Calculations on a surface Ru atom (bonded to 6 Al and 4 Ru, and to F of the adsorbate; level with the adsorbate-free surface's top heavy atom) beside reacted HF (split into F (on Al and Ru) and H (on Ru)) on bare RuAl(110) (coverage 1.00 per nm²) with r2SCAN+rVV10 (remark: other products may be lower) yield a shortest bond length Ru-Al of 2.50 Å, a longest bond length Ru-Al of 2.72 Å, a shortest bond length Ru-Ru of 2.85 Å, a longest bond length Ru-Ru of 3.04 Å and a bond length Ru-F (to the adsorbate) of 2.42 Å.